formula; symmetry; case; theory; remark; ΔE_f [eV/atom]
TiPt₃Se₈ (titanium platinum selenide); P2/m; -; DFT-LDA; doubtful: it includes the strain energy of another functional's geometry; -0.51
ordered Ba₀.₂₅Sr₀.₇₅S; P6₃/mmc; -; r2SCAN meta-GGA; -; -2.33
YRh₂As₂ (yttrium rhodium arsenide); P4/nmm; -; AM05; doubtful: it includes the strain energy of another functional's geometry; -0.86
Mg₂Zn₃S₃O₂; P1; -; r²SCAN+D3(BJ)-ATM; -; -1.60
Hf₂ZrRhAu₂Al₃; Amm2; -; DFT (PBEsol); -; -0.75
FeCo₃B₄ (iron cobalt boride); Cm; -; r2SCAN meta-GGA; doubtful; -0.26
intermetallic MgPd₅Zn₂; I4/mmm; -; PET-OMAD-S (machine-learned potential); -; -0.56
intermetallic RuIr₂Co₂; R3̄m; -; r²SCAN+rVV10; doubtful: it includes the strain energy of another functional's geometry; 0.14
intermetallic Pd₃Sn; I4/mmm; -; r²SCAN+SOC; doubtful: it includes the strain energy of another functional's geometry; -0.49
Ba₂SrReO₆ (barium strontium rhenium oxide); C2/m; -; MACE-MPA-0 (machine-learned potential); -; -2.59
TaWSi; Ima2; -; r²SCAN+rVV10; doubtful: it includes the strain energy of another functional's geometry; -0.37
TaWAs₂ (tantalum tungsten arsenide); Amm2; -; r2SCAN meta-GGA; -; -0.17
Ti2CrGa2; P4/mbm; -; AM05; doubtful: it includes the strain energy of another functional's geometry; -0.24
Mo5B2P; I4/mcm; -; PET-OMat-S (machine-learned potential); -; -0.43
intermetallic CoRuCu₁₆; C2/m; -; r2SCAN meta-GGA; doubtful: it includes the strain energy of another functional's geometry; 0.09
intermetallic Au₈Al; I4/mmm; -; SevenNet-l3i5 (machine-learned potential); -; -0.12
Hf₂SeSTe₂; C2/m; -; PET-MAD-S 1.6 (machine-learned potential); doubtful: it includes the strain energy of another functional's geometry; -1.34
CrRh8; I4/mmm; -; mBEEF; doubtful: it includes the strain energy of another functional's geometry; -0.03
intermetallic Ag₂CuAl₂; R3̄m; -; PET-OMat-S (machine-learned potential); -; -0.07
Mg₃SnSTeSe₂; Cm; -; HSE06 hybrid DFT; -; -1.01
intermetallic Sc₃Au₂Al₃Zn; Cm; -; r²SCAN-L; doubtful: it includes the strain energy of another functional's geometry; -0.60
Nb3S4; P-3m1; sheet, 1 layer; HSE06+D3(BJ); doubtful: it includes the strain energy of another functional's geometry; -1.31
Cd₂HgSeTe₂; Cmc2₁; -; r²SCAN+SOC; doubtful: it includes the strain energy of another functional's geometry; -0.48
Ag3Pd2Sn; C2; -; PET-MAD-S 1.6 (machine-learned potential); -; -0.13
Ti₂CSb; R3̄m; -; SevenNet-l3i5 (machine-learned potential); -; -0.79
PdPt3Te5Se3; R3; -; r2SCAN meta-GGA; -; -0.25
Mg₂ZnCd₃Se₄Te₂; Cm; -; MACE-MPA-0 (machine-learned potential); -; -0.79
intermetallic Zr₅Zn₄Ga; P4/mmm; -; DFT (PBEsol); -; -0.34
Hf₂As (hafnium arsenide); P6̄2m; -; PET-OMAD-S (machine-learned potential); -; -0.82
Y2NbVSe8; I-4; -; TM; -; -0.98
Sr₂Pt₂Pd₂P₃ (strontium platinum palladium phosphide); I4̄m2; -; SOGGA; doubtful: it includes the strain energy of another functional's geometry; -0.94
Cu4Cd2SnSiS2Se6; Cm; -; DFT-LDA; doubtful: it includes the strain energy of another functional's geometry; -0.38